DFT results

Calculations on an interstitial H atom close to the interface between SiO2 and 4H-SiC(11-20) (4.3 Å into the amorphous SiO2 from interface 1, bonded to 1 O at charge +1, bonded to 1 Si at charge -1) with DFT-r2SCAN (remark: one site in one model; its rebonding leaves an atom further out short of a bond; the H stays a proton, with its electrons on the stack's own atoms; not converged with the cell's size; the same calculation in HSE06 missed its lab check) yield a defect effective U parameter centered on charge state 0 of -0.58 eV.